{"compound": "ordered Hf0.2Ti0.8O2", "space_group": "No. 136", "method": "r2SCAN", "volume per atom [Å³ per atom]": 10.8}
{"compound": "Ca2NiSi3", "space_group": "No. 70", "method": "PBEsol", "volume per atom [Å³ per atom]": 19.4}
{"compound": "Cu16O7N", "space_group": "No. 217", "method": "r2SCAN", "volume per atom [Å³ per atom]": 12.7}
{"compound": "SrHf20S12", "space_group": "P2/m", "method": "r2SCAN", "volume per atom [Å³ per atom]": 20.3}
{"compound": "Ni15Zn12Al2As2", "space_group": "No. 12", "method": "r2SCAN", "volume per atom [Å³ per atom]": 12.0}
{"compound": "Ta3Ge", "space_group": "P42/n", "method": "r2SCAN", "volume per atom [Å³ per atom]": 17.2}
{"compound": "Mg17Cd5Be2Te23", "space_group": "No. 38", "method": "r2SCAN+rVV10", "volume per atom [Å³ per atom]": 33.0}
{"compound": "Ni3GaSi5", "space_group": "No. 156", "method": "r2SCAN", "volume per atom [Å³ per atom]": 13.2}